DFT results

Compound; Symmetry; Functional; Result
Cs₈P₂S; Immm, orthorhombic; r²SCAN+rVV10; "shortest Cs–S bond length 3.44 Å; shortest Cs–P bond length 3.62 Å; nearest-neighbour Cs–Cs distance 3.63 Å"
CeI₆In₂Tl; R3, rhombohedral; r²SCAN+U; "shortest Ce–I bond length 3.14 Å; shortest In–I bond length 3.45 Å; shortest Tl–I bond length 3.46 Å"
PuPd2Au4; I4/mmm; r²SCAN; "nearest-neighbour Pd–Pd distance 2.70 Å; nearest-neighbour Au–Au distance 2.76 Å; shortest Pu–Au bond length 2.99 Å"
Pt₆SbY; P4/mmm, tetragonal; r²SCAN; "nearest-neighbour Pt–Pt distance 2.85 Å; shortest Pt–Sb bond length 2.85 Å; shortest Y–Pt bond length 2.88 Å"
AgBr₄La; C2/m, monoclinic; r²SCAN+rVV10; "shortest Ag–Br bond length 2.88 Å; shortest La–Br bond length 2.90 Å"
GePb₂S₅Sb; Cmc2₁, orthorhombic; r²SCAN+rVV10; "shortest Ge–S bond length 2.25 Å; shortest Sb–S bond length 2.46 Å; shortest Pb–S bond length 2.86 Å"
Ca₂MgSr₆; P4₂/mnm, tetragonal; r²SCAN; "shortest Sr–Mg bond length 3.76 Å; shortest Sr–Ca bond length 3.92 Å"
KBeCmF₆; P2₁/m, monoclinic; r²SCAN; "shortest Be–F bond length 1.53 Å; nearest-neighbour distance d(Cm–F) 2.34 Å; shortest K–F bond length 2.74 Å"
Cs₃H₂I₃; P1̄, triclinic; r²SCAN+rVV10; "nearest-neighbour H–H distance 0.75 Å; shortest H–I bond length 2.85 Å; shortest Cs–H bond length 2.94 Å; shortest Cs–I bond length 3.81 Å"
As₂FeIrRb; I4̄m2, tetragonal; r²SCAN; "shortest Fe–As bond length 2.42 Å; shortest Ir–As bond length 2.42 Å; shortest Rb–As bond length 3.55 Å"
CaIn2As; Amm2; r²SCAN+rVV10; "shortest In–As bond length 2.80 Å; shortest Ca–As bond length 2.99 Å"
C₁₁H₁₇NO₃; P1, triclinic; r²SCAN+rVV10; "shortest C–H bond length 1.07 Å; shortest C–N bond length 1.30 Å; nearest-neighbour C–C distance 1.35 Å; shortest C–O bond length 1.36 Å"